First-principles data

We ran rev-vdW-DF2 on crystalline Os(C5H5)2 (molecular crystal, space group Pnma, 4 formula units per primitive cell, hypothetical packing copied from the Ru analogue) (remark: this method missed its lab check on differences between like compounds; melting and decomposition are ignored; this method overstates metal-organics' vapor pressures, on average over tenfold; this functional's sublimation energies depend on the pseudopotentials) and found that its log10 of the vapor pressure in Pa (25 °C) is -0.9, its log10 of the vapor pressure in Pa (50 °C) is 0.3, its log10 of the vapor pressure in Pa (100 °C) is 2.2, its log10 of the vapor pressure in Pa (150 °C) is 3.6 and its sublimation temperature at a vapor pressure of 1 Torr is 371 K.
When an O atom (bonded to 2 Ga and 1 Zn; 2.79 Å from the defect) at an O vacancy holding two H (charge 0; as two H on metals; the missing O was bonded to 2 In and 1 Ga; nearest metals Ga at 1.7 Å, In at 2.0 Å, In at 2.4 Å, Ga at 3.3 Å and Zn at 3.8 Å) in low-density a-InGaZnO4 (ρ = 4.75 g/cm³) is calculated with LAK on r2SCAN geometries (remark: such values missed their lab check; a learned potential made the glass; the sign means little, as η is near 1), the quadrupole coupling C_Q of ¹⁷O is 4.47 MHz.
When P_Si-P_Si in beta-silicon nitride (q = +1, S = 1/2, approximately C1 symmetry) is calculated with DD-PBE0 on HSE06 geometries (remark: this charge is never the stable one), the net spin on all the N atoms is 0.44 electrons, the net spin on all the P atoms is 0.49 electrons and the net spin on all the Si atoms is 0.08 electrons.
When slip by 1/2[1-10] on (111) in SiC (space group F-43m) (in the shuffle set, under 2% tensile biaxial strain in the plane) is calculated with DFT (r2SCAN) (remark: not checked against measurements), the unstable stacking fault energy (also relaxed sideways) is 3881 mJ/m² and the fraction of the slip at the energy's maximum (also relaxed sideways) is 0.5.